DFT results

At the WC level, a neutral vacancy on the Ga sublattice in In2GaN3 in #20 (24-atom cell, from the pure elements) (remark: doubtful: it includes the strain energy of another functional's geometry) shows an E_form of 7.6 eV. At the GGA-PBEsol level, a neutral Bi interstitial in Pd6AgBi in P4/mmm (32-atom cell, from the pure elements) shows an E_form of 3.5 eV. According to HSE06 hybrid DFT, a neutral interstitial Cu atom in Ge3P4 in #215 (28-atom cell, Ge-rich) (remark: doubtful: it includes the strain energy of another functional's geometry) has an E_form of -0.6 eV. According to MACE-MPA-0 (machine-learned potential), a neutral vacancy on the Ni sublattice in NiCu3 in #139 (32-atom cell, Cu-rich) has an E_form of 1.0 eV. At the N12 level, a neutral vacancy on the Zn sublattice in Zn2BiSbO6 in #148 (40-atom cell, from the pure elements) shows an E_form of 4.6 eV. According to optB86b-vdW, a neutral vacancy on the Ti sublattice in Zr3Ti3GeSi2 in #157 (27-atom cell, from the pure elements) (remark: doubtful: it includes the strain energy of another functional's geometry) has an E_form of 2.8 eV. At the HSE06 hybrid DFT level, a neutral vacancy on the Br sublattice in cesium nickel tribromide in #194 (30-atom cell, from the pure elements) (remark: doubtful: it includes the strain energy of another functional's geometry) shows an E_form of 2.3 eV. According to rev-vdW-DF2, a neutral vacancy on the Au sublattice in Ba2AuCu in #38 (24-atom cell, from the pure elements) (remark: doubtful: it includes the strain energy of another functional's geometry) has an E_form of 1.8 eV. At the PET-OMat-S (machine-learned potential) level, a neutral K interstitial in K2IrBr6 in Fm-3m (36-atom cell, from the pure elements) shows an E_form of -2.6 eV. According to GGA-PBEsol, a neutral vacancy on the Ag sublattice (site 4 of 5) in Ag5In3 in #156 (32-atom cell, Ag-rich) has an E_form of 0.7 eV. At the r2SCAN meta-GGA level, a neutral Te-on-Se antisite in Zn5Se2Te3 in Imm2 (30-atom cell, from the pure elements) shows an E_form of 0.5 eV. At the r2SCAN meta-GGA level, a neutral Ga antisite on the P site (site 1 of 6) in Ga2AlP3 in #156 (36-atom cell, from the pure elements) (remark: doubtful: it includes the strain energy of another functional's geometry) shows an E_form of 2.9 eV. At the r2SCAN meta-GGA level, a neutral vacancy on the La sublattice in LaRuCoB2 in #119 (25-atom cell, from the pure elements) shows an E_form of 4.0 eV. According to HSE06 hybrid DFT, a neutral Sc-on-Mg antisite (next to 8 Mg and 4 Sc) in Mg5Sc4 in I4/mmm (27-atom cell, Sc-rich) (remark: doubtful: it includes the strain energy of another functional's geometry) has an E_form of 0.7 eV. According to HSE06 hybrid DFT, a neutral Ge antisite on the Sn site (site 3 of 6) in Sn6Ge7Si3 in #6 (32-atom cell, from the pure elements) (remark: doubtful: it includes the strain energy of another functional's geometry) has an E_form of -0.3 eV. According to SOGGA, a neutral vacancy on the Ba sublattice (site 3 of 3) in Ba4Bi2O in #11 (28-atom cell, from the pure elements) (remark: doubtful: it includes the strain energy of another functional's geometry) has an E_form of 3.4 eV.